Computed values

| compound | symmetry | system | method | remark | result | expt. |
|---|---|---|---|---|---|---|
| HfZr5C5 | P-1 | neutral nitrogen interstitial (N_i), cell size N_atoms = 33 | r2SCAN | - | electronic DOS in a window of about ±0.4 eV centered on the Fermi energy 0.233 states/eV per atom | - |
| CaMgAuAl | C2/m | - | LDA | doubtful: it includes the strain energy of another functional's geometry | ΔHf -0.6 eV/atom | - |
| K2FeC4O4 | Fddd | manganese at the iron position (Mn_Fe), 1 in every 4 substituted | DD-PBE0 | - | calculated widest DOS gap near the Fermi level EF 2.870 eV; calculated energy separation between the highest filled and lowest empty states 2.759 eV; total spin magnetic moment of the cell 1 Bohr magnetons; largest on-site spin moment 0.064 Bohr magnetons | - |
| diamond cubic Si | Fd-3m | (311) surface, 16.4 Å film, hydrogen-capped | HSE06 | - | calculated band-gap energy 1.5 eV | bulk Si (adamantine, Fd-3m): band gap 1.12 eV (300 K) |
| NiCu(10-11) surface | R-3m | 8.5 Å thick layer | r2SCAN | - | electronic DOS in a window of about ±0.2 eV centered on the Fermi energy 0.743 states/eV per atom; spin polarisation of the electronic states near the Fermi level -56.23 %; largest on-site spin moment 0.852 Bohr magnetons | - |
| La3Pt4Ga4 | C2/m | palladium at the platinum position (Pd_Pt) (6-fold site), 1 in every 12 substituted | r2SCAN+SOC | - | electronic DOS in a window of about ±0.4 eV centered on the Fermi energy 0.467 states/eV per atom | - |
| In7GaSe6S2 | Pm | neutral O interstitial, 32-atom cell, from the pure elements | r2SCAN | doubtful: it includes the strain energy of another functional's geometry | E_f -2.3 eV | - |
| KNaZnO2(001) surface | C2/c | 6.7 Å thick layer | LDA | - | calculated band-gap energy 1.6 eV | - |
| Ba2La4As3N2 | I4/mmm | neutral N vacancy, 33-atom cell | r2SCAN | - | average outward displacement of the defect's nearest neighbors 0.098 Å; maximum displacement of a host atom from its unrelaxed position 0.160 Å | - |
| Ru5NiAl6 | P4/mmm | - | HSEsol | - | electronic DOS in a window of about ±0.4 eV centered on the Fermi energy 0.479 states/eV per atom | - |
| Ba3MgGe2 | Ibam | - | MACE-MPA-0 (machine-learned potential) | - | bulk modulus B0 20 GPa | - |
| Cr4ZnC2P(11-20) surface | P-6m2 | 7.2 Å thick layer | PBEsol | - | surface energy 2.5 J/m² | - |
| Sr2CeO4 | Pbam | sodium at the strontium position (Na_Sr), 1 in every 8 substituted | EV93 | - | total spin magnetic moment of the cell 1 Bohr magnetons; largest on-site spin moment 0.082 Bohr magnetons | - |
| Sc3S2(11-20) surface | R-3m | 7.1 Å thick layer | MACE-MPA-0 (machine-learned potential) | - | surface energy 1.0 J/m² | - |
| HfAg | P4/nmm | - | GAM | - | mean atomic volume 20 Å³/atom | - |
| TaCrN(10-10) surface | P31m | 4.4 Å thick layer | r2SCAN+rVV10 | - | electronic DOS in a window of about ±0.2 eV centered on the Fermi energy 0.451 states/eV per atom; spin polarisation of the electronic states near the Fermi level 42.58 %; largest on-site spin moment 2.530 Bohr magnetons | - |